Calculated properties

Task: estimate the r²SCAN+SOC result for an Au$_{\mathrm{Ag}}$ center in Bi$_{6}$AgPt (space group R$\bar{3}$, No. 148) (1 in 4) (remark: doubtful).
Answer: density of states within about 0.4 eV of the Fermi energy 0.508 states/eV per atom

Q: What does r2SCAN give for NiPt$_{4}$Fe$_{4}$ (100) (space group I4/mmm, No. 139) (4.0 Å film)?
A: The total magnetic moment per atom is 1.8 Bohr magnetons per atom.

Q: What does PBEsol give for AgPdZr (space group I4mm, No. 107)?
A: The formation energy per atom is -0.5 eV/atom.

Q: What does r2SCAN give for Al$_{6}$Cu (001) (space group I4/mmm, No. 139) (13.4 Å film)?
A: The mean nearest-neighbour distance is 2.721 Å, the film thickness t from the outermost nuclear positions is 11.42 Å and the minimum atomic pair distance r$_{min}$ is 2.587 Å.

Q: What does r2SCAN give for the (100) surface of YIrSi3 (space group I4mm) (6.2 Å film)?
A: The density of states within about 0.2 eV of the Fermi energy is 0.345 states/eV per atom.

Task: estimate the PET-MAD-S 1.6 (machine-learned potential) result for In substituting for Ga in SrGaSi (space group P-6m2) (1 in 8).
Answer: ΔE$_{sub}$ 0.5 eV

Q: What does MACE-MPA-0 (machine-learned potential) give for Nb2Mo (space group I4/mmm)?
A: The bulk modulus is 209 GPa.

Task: estimate the r²SCAN+D3(BJ) result for an I$_{\mathrm{S}}$ center (site 2 of 2) in 3R-MoS$_{2}$ (1 in 32).
Answer: total spin moment m$_{s}$ of the cell 1 Bohr magnetons and maximum local spin moment 0.218 Bohr magnetons

Task: estimate the HSE06 result for a Pt$_{\mathrm{Ru}}^{0}$ center in Pt$_{6}$RhRu (space group P4/mmm, No. 123) (32-atom cell).
Answer: density of states within about 0.4 eV of the Fermi energy 1.100 states/eV per atom

Task: estimate the r2SCAN result for an ultrathin sheet of Pt$_{2}$MnSe$_{6}$.
Answer: maximum local spin moment 3.370 Bohr magnetons

Q: What does N12 give for a V$_{\mathrm{Pd}}^{0}$ center in CuPdBa$_{2}$P$_{2}$ (space group P$\bar{6}$m2, No. 187) (24-atom cell) (remark: doubtful)?
A: The density of states within about 0.4 eV of the Fermi energy is 0.338 states/eV per atom.

Task: estimate the HSE06 result for In substituting for Hg in Mg3HgTe4 (space group P-43m) (1 in 4) (remark: doubtful).
Answer: total spin moment m$_{s}$ of the cell 1 Bohr magnetons